{"compound": "interstitial H in amorphous In-Ga-Zn oxide (In:Ga:Zn = 1:2:1)", "system": "171-atom sample no. 1, Fermi level at the conduction band minimum, against ½H2", "method": "DFT-r2SCAN", "remark": "a learned potential made the glass; the activation energy is too high, to judge by measurements", "lowest formation energy plus long-range migration barrier (charge +1) [eV]": 0.31}
{"compound": "interstitial H in amorphous In-Ga-Zn oxide (In:Ga:Zn = 3:1:1)", "system": "mean over samples, Fermi level at the conduction band minimum, against ½H2", "method": "HISS", "remark": "a learned potential made the glass; the activation energy is too high, to judge by measurements", "lowest formation energy plus long-range migration barrier (charge +1) [eV]": 0.33}
{"compound": "interstitial H in amorphous In-W oxide (In:W = 5:1)", "system": "165-atom sample no. 5, Fermi level at the conduction band minimum, against ½H2", "method": "HSE06 (relaxed in HSE06)", "remark": "a learned potential made the glass; the activation energy is too high, to judge by measurements on In-Ga-Zn oxides", "lowest formation energy plus long-range migration barrier (charge +1) [eV]": 0.37}
{"compound": "amorphous indium gallium tin oxide (In:Ga:Sn = 4:1:1 in atomic ratio) with interstitial hydrogen", "system": "155-atom supercell, sample 6, EF at the CBM, referenced to ½H₂", "method": "DD-PBE0", "remark": "a learned potential made the glass; the activation energy is too high, to judge by measurements on In-Ga-Zn oxides", "lowest formation energy plus long-range migration barrier (charge +1) [eV]": 0.17}